Simulation summary

* zircon-type hafnium orthosilicate, vacancy-Ti pair (VSi–TiHf), charge -1, spin 1/2, about C2v symmetry, nucleus: Hf with 8 O at 2.10 to 2.26 Å, 4.78 Å from the atom with the most spin, mean of 2 alike: hybrid DFT (HSE06) (remark: the isotropic part lacks core polarization) principal ¹⁷⁷Hf hyperfine value (smallest in size) -0.67 MHz, principal ¹⁷⁷Hf hyperfine value (middle in size) -0.68 MHz, principal ¹⁷⁷Hf hyperfine value (largest in size) -0.78 MHz
* reaction Ru(cod)(CO)2* → Ru(CO)2* + cod* on Ru(0001), cod: 1,5-cyclooctadiene: harmonic transition-state theory on RPBE//rev-vdW-DF2 (remark: a ligand is bound by another atom than usual; a much lower path may exist; DFT didn't follow the whole path; the saddle is mainly another motion than the bond's breaking) log10 of the backward rate constant in s⁻¹ (300 °C, per site at unit coverages) 1.3
* Sn 4-mer on clean Ge(100) reconstructed p(2×2) with buckled dimers, lowest form found, unreacted with the surface: HSE06+D3(BJ)//r2SCAN+rVV10 (remark: the same calculation in r2SCAN+rVV10 missed its lab check; the flat form isn't level) binding energy per atom against isolated adatoms (positive if bound) 0.39 eV, binding energy per atom against free atoms (positive if bound) 3.60 eV, energy to split into adsorbed clusters of 2 and 2 atoms 0.47 eV
* rearranged OH-terminated amorphous Ta2O5 after adsorption of 3.1 HCl/nm², 1.27 nm² cell: HSE06//r2SCAN+rVV10 (remark: one patch of a glass that a learned potential made; the starting surface has a lower form) highest occupied level of the slab's upper half (relative to vacuum) -8.26 eV, lowest unoccupied level of the slab's upper half (relative to vacuum) -3.93 eV
* Fe (iron) (No. 229), diffusion of interstitial Cl, ferromagnetic, under 1 bar of Cl2, as if the solution stayed dilute and no compound formed: r2SCAN + harmonic transition-state theory on rescaled RPBE geometries and vibrations (remark: not checked against measurements; the small cell strains the interstitial, raising its energy; the small cell strains the saddle, raising its energy; this functional tends to overestimate metals' moments) log10 of the permeability in atoms/(m s) (100 °C) -39.5, log10 of the permeability in atoms/(m s) (400 °C) -14.2, log10 of the permeability in atoms/(m s) (800 °C) -2.3
* 4H-silicon carbide, Cl-B pair (ClC–BC), 4H polytype, charge -1, spin 1/2, on the hexagonal site of C and the quasi-cubic site of C, about C1 symmetry, nucleus: Si with 4 C at 1.89 to 1.90 Å and 1 Si at 2.64 Å, 2.64 Å from the atom with the most spin: hybrid DFT (HSE06) (remark: the isotropic part lacks core polarization) principal ²⁹Si hyperfine value (smallest in size) -11.4 MHz, principal ²⁹Si hyperfine value (middle in size) -11.5 MHz, principal ²⁹Si hyperfine value (largest in size) -15.6 MHz
* bixbyite indium(III) oxide (No. 206), F-Zn pair (F_i–Zn_In), charge -1, spin 1/2, on the In site with 6 O at a mean 2.18 Å, about C1 symmetry, nucleus: In with 6 O at 2.15 to 2.24 Å, 4.51 Å from the atom with the most spin: hybrid DFT (HSE06) (remark: the isotropic part lacks core polarization) isotropic ¹¹⁵In hyperfine coupling a -21.8 MHz, axial ¹¹⁵In hyperfine coupling b (A∥ = a + 2b) 1.44 MHz
* substitutional bismuth on an tungsten site in a-W36Si14N50, mean over sites: RPBE on r2SCAN geometries (remark: not checked against measurements; a learned potential made the glass; only 1 site gave a value; sites were chosen for an easy hop of the host's atom) binding energy to a neighbouring W vacancy (positive if they attract) 0.60 eV, activation energy of the vacancy hop relative to W's own (barrier difference less binding) -0.44 eV
* a-InGaZnO4 with 6.9 surface OH sites per nm², band of the bend of OH bonded to Ga and In (the 2nd highest in wavenumber of 4 such; one mode per cell) at the reacting site before the step O-SiH2(NEt2)* + H2O → O-SiH2(OH)* + HNEt2 (earlier: SiH2(NEt2)2 binds at O-H and loses NEt2 as HNEt2), 1.2 nm² cell: DFT (PBEsol) (remark: such values missed their lab check in r2SCAN+rVV10; one small patch, and a learned potential made the glass) harmonic wavenumber 1045 cm-1
* NbSi2 (P6222), Mn migration by the vacancy mechanism, on Nb's site, paired with a vacancy of Nb: optB86b-vdW on r2SCAN geometries magnetic moment of Mn (at the transition state) 1.44 μB
* gaseous In(SiH3), name: (silyl)indium: binary-encounter-Bethe (BEB) theory on G0W0 levels//ωB97X-D3(BJ) (remark: not checked against measurements) electron energy at the peak of the ionization cross section 56 eV
* an extra Ti atom in amorphous Al3O3N, charge +2, Fermi level at mid-gap, mean over cells' lowest sites: r2SCAN+rVV10 on r2SCAN geometries (remark: not checked against measurements; a learned potential made the glass) solution energy (against bulk Ti) -0.18 eV, solution energy (against a free Ti atom) -5.05 eV
* gas-phase ion-pair formation e⁻ + GeMe3(NMe2) → GeMe3⁻ + NMe2⁺ (rearranged) + e⁻: B2GP-PLYP-D3(BJ)//ωB97X-D3(BJ) (remark: not checked against measurements) thermochemical threshold energy at 0 K 7.86 eV
* substitutional antimony on an titanium site in a-Ti47N33O20, mean over sites: RPBE on r2SCAN geometries (remark: not checked against measurements; a learned potential made the glass; some hops don't start from their lowest state; sites were chosen for an easy hop of the host's atom) barrier to hop into a neighbouring Ti vacancy 0.21 eV
* wurtzite AlN (P63mc), Os on Al's site, charge 0, spin 1/2, about Cs symmetry, nucleus: Al with 4 N at 1.86 to 1.89 Å, 3.12 Å from the atom with the most spin, mean of 2 alike: hybrid DFT (HSE06) (remark: the isotropic part lacks core polarization) principal ²⁷Al hyperfine value (smallest in size) -6.50 MHz, principal ²⁷Al hyperfine value (middle in size) -9.07 MHz, principal ²⁷Al hyperfine value (largest in size) -9.77 MHz
* non-crystalline In–Ga–Zn oxide with [In]:[Ga]:[Zn] = 5:1:3, In atom (bonded to 5 O and 1 H; to 6 O without the defect; 1.96 Å from the defect) at an O vacancy holding one H (charge -1; as H on metal; the missing O was bonded to 1 In, 1 Ga and 1 Zn; nearest metals Zn at 1.5 Å, In at 2.1 Å, Ga at 2.5 Å, Zn at 3.3 Å and Zn at 3.4 Å): DFT (r2SCAN) (remark: not checked against measurements; a learned potential made the glass; it may ionize in a larger cell; metals trap two of the electrons, and in HSE06 such forms are almost never as stable as charge +1; without the cell's charged background, about 0.2 eV higher per unit of positive charge; with the core hole its sign may differ) initial-state In 1s binding-energy shift (relative to its element's mean in the defect-free film) -0.49 eV, initial-state In 1s binding-energy shift (relative to the same atom without the defect) -0.04 eV
* Ge-doped InAlP2 (P4̅m2), 3.12% Ge_P, 6.8×10²⁰ cm⁻³, ordered alloy, periodic array of neutral dopants, at the undoped r2SCAN lattice, no spin-orbit coupling: LAK on r2SCAN geometries (remark: not checked against measurements) share of the conduction band edge on Ge 1.0 %, spin splitting of the conduction band edge (minority minus majority) 0.012 eV
* gaseous Sc(NEtMe)2(OH), name: bis(ethylmethylamido)(hydroxo)scandium: binary-encounter-Bethe (BEB) theory on G0W0 levels//ωB97X-D3(BJ) (remark: not checked against measurements) total electron-impact ionization cross section at 50 eV 28.3 Å², total electron-impact ionization cross section at 70 eV 29.9 Å², total electron-impact ionization cross section at 100 eV 29.1 Å², total electron-impact ionization cross section at 200 eV 23.2 Å², total electron-impact ionization cross section at 500 eV 13.6 Å², total electron-impact ionization cross section at 1000 eV 8.26 Å²
* reaction SiCH3* + H* → CH4* + Si* on Ni/Si-terminated NiSi(010) (axes b < a < c): RPBE//rev-vdW-DF2 activation barrier from the separately adsorbed reactants 2.00 eV
* C on O's site near the interface of amorphous HfO2 on amorphous InGaZn4O7, 0.2 Å into the amorphous HfO2 from interface 1: DFT (r2SCAN) (remark: one site in one model; one charge is only metastable; includes a wider rearrangement of the stack; the same calculation in HSE06 missed its lab check) transition level above valence band of amorphous InGaZn4O7 (+4/+3) 2.84 eV, transition level above valence band of amorphous InGaZn4O7 (+4/0) 2.17 eV, transition level above valence band of amorphous InGaZn4O7 (+3/+2) 1.75 eV, transition level above valence band of amorphous InGaZn4O7 (+2/+1) 2.30 eV, transition level above valence band of amorphous InGaZn4O7 (+1/0) 1.78 eV, transition level above valence band of amorphous InGaZn4O7 (0/-1) 3.11 eV
* Mo (Im-3m), ordered alloy with Y on 1 of 16 Mo sites, neutral Mo15Y cell of symmetry Pm-3m, in tension along [100], other stresses relaxed: DFT (r2SCAN) true tensile stress (at 1% tensile strain) 3.54 GPa, true tensile stress (at 2.5% tensile strain) 8.44 GPa, true tensile stress (at 5% tensile strain) 15.4 GPa, true tensile stress (at 7.5% tensile strain) 20.8 GPa, true tensile stress (at 10% tensile strain) 24.6 GPa, true tensile stress (at 12.5% tensile strain) 25.5 GPa
* rutile TiO2 supercell (16 formula units) containing 1 interstitial H plus 1 Dy substituting for Ti, lowest arrangement found, stress-free, space group P1, the ideal rutile cell's axes a ≤ b, single domain at 0 K and fixed strain: DFT-LDA (remark: the same calculation in r2SCAN+rVV10 missed its lab check; the rutile cell can't hold a distortion that may lower it; the cell is polar, so this may be a frozen ferroelectric's response; undoped rutile TiO2 comes out much too soft) mean static permittivity 171, static permittivity along a 125, static permittivity along b 150, static permittivity along c 238
* wurtzite ZnO (P63mc), Ag on Zn's site next to Ga on Zn's site, charge 0, atom: O with 1 Ga at 1.82 Å, 2 Zn at 1.96 to 1.97 Å and 1 Ag at 2.37 Å, 1.8 Å from the defect: r2SCAN ΔSCF (remark: such values missed their lab check) core-level O 1s binding-energy shift (relative to the perfect crystal) 0.07 eV, initial-state part of the O 1s shift (relative to the perfect crystal) 0.06 eV, final-state (screening) part of the O 1s shift (relative to the perfect crystal) 0.01 eV
* amorphous oxide of Ga and Zn in the atomic ratio 1:5, Zn atom (bonded to 4 O at 1.94 to 2.04 Å), defect-free, quenched sample 5: LAK on r2SCAN geometries (remark: such values missed their lab check; a learned potential made the glass) quadrupole coupling C_Q of ⁶⁷Zn 21.0 MHz
* Ti diffusion along the coincidence interface of Mo(110) with Ti-terminated TiN(111), matched at 14:13 surface cells, rotated by 0.8°, TiN strained by 0.2% and -2.7%: DFT (r2SCAN) (remark: this method missed its lab check; an idealized interface) activation energy including any defect formation (along [-111]) 4.35 eV, activation energy including any defect formation (along [1-12]) 4.35 eV, activation energy in the easiest direction minus the bulk's -0.21 eV, activation energy in the easiest direction minus the bulk's, plus the segregation energy -0.05 eV
* MgO(100) surface without adsorbates, reaction Si2Cl6 → SiCl3* + SiCl3* (dissociative adsorption; SiCl3 = trichlorosilyl), 1.41 nm² cell: transition-state theory on ωB97M-V//r2SCAN+rVV10 (remark: r2SCAN+rVV10 missed its lab check on barriers) log10 of the rate constant of crossing the barrier in s⁻¹ (from the start of the path, 100 °C) 2.5, log10 of the rate constant of crossing the barrier in s⁻¹ (from the start of the path, 200 °C) 4.6, log10 of the rate constant of crossing the barrier in s⁻¹ (from the start of the path, 300 °C) 5.9, log10 of the rate constant of crossing the barrier in s⁻¹ (from the start of the path, 400 °C) 6.8
* the reaction SiH2I2* → SiHI2* + H* on Si-terminated CoSi2(111) precovered with 2.7 Me-amd per nm², 1.49 nm² cell, Me-amd: N,N'-dimethylacetamidinate: harmonic transition-state theory on r2SCAN+rVV10//rev-vdW-DF2 (remark: the same calculation in rev-vdW-DF2 missed its lab check on clean surfaces' barriers; the layer has a lower arrangement that the search missed; the barrier may be too low, as DFT didn't follow the whole path) log10 of the forward rate constant in s⁻¹ (200 °C) 8.0, log10 of the forward rate constant in s⁻¹ (300 °C) 8.7, log10 of the forward rate constant in s⁻¹ (400 °C) 9.3, log10 of the reaction probability per collision from the gas (300 °C, if the layer doesn't block it) -1.8
* electrode reaction [AsO2(C2O4)(OH)]²⁻ + 2H⁺ + 2e⁻ ⇄ [AsO(C2O4)(OH)]²⁻ + H2O (aqueous), ligand, in any protonation state: oxalate: r2SCAN-D4/SMD//B3LYP-D4 with 12 explicit outer waters (remark: the method's mean absolute error on like measurements is 0.30 V) standard reduction potential vs SHE 0.35 V
* (100)-oriented NiO with a clean surface, etch step SF4(g) → F (on 1 Ni) + SF3 (on 2 Ni and 1 O), with the surface's Ni-O parted (SF4 breaking its S-F bond), 1.38 nm² cell: r2SCAN+rVV10 (remark: no Hubbard U; the saddle covers only a later part of the step) zero-point correction to the transition-state energy (relative to the separated reactants) 0.01 eV
* gaseous SiFBr3, name: tribromofluorosilane: G0W0@ωB97X-D3(BJ)//ωB97X-D3(BJ) (remark: not checked against measurements) binding energy of occupied level 9 (counted from the highest, with levels of like energy grouped) 24.7 eV, binding energy of occupied level 10 (counted from the highest, with levels of like energy grouped) 25.7 eV, binding energy of occupied level 11 (counted from the highest, with levels of like energy grouped) 38.0 eV
* amorphous oxide of In and Ga in the atomic ratio 2:1, In atom (bonded to 4 O; to 5 O without the defect; 2.75 Å from the defect) at two interstitial H from a split H2 (charge 0; as one H on metal and a hydroxyl; the metals nearest to either H are In at 1.8 Å, Ga at 2.6 Å, In at 2.7 Å, In at 2.7 Å and In at 2.8 Å): DFT (r2SCAN) (remark: not checked against measurements; a learned potential made the glass; with the core hole its sign may differ) initial-state In 1s binding-energy shift (relative to its element's mean in the defect-free film) 0.68 eV, initial-state In 1s binding-energy shift (relative to the same atom without the defect) 0.64 eV
* amorphous Ga-Zn oxide (Ga:Zn = 1:1), Zn atom (neighbours O at 1.92, 2.09 and 2.27 Å; nearest metal Zn at 2.65 Å; 3.43 Å from the defect) with the most spin in its sphere at an O vacancy holding one H (charge 0; as H on metal; the missing O was bonded to 2 Ga and 1 Zn; nearest metals Ga at 1.9 Å, Ga at 2.0 Å, Zn at 3.4 Å, Ga at 3.7 Å and Ga at 3.7 Å): DFT (r2SCAN) (remark: not checked against measurements; a learned potential made the glass; the isotropic part lacks core polarization; this form is never the stable one in HSE06) isotropic ⁶⁷Zn hyperfine coupling 721 MHz, principal ⁶⁷Zn hyperfine value (smallest in size) 710 MHz, principal ⁶⁷Zn hyperfine value (middle in size) 711 MHz, principal ⁶⁷Zn hyperfine value (largest in size) 743 MHz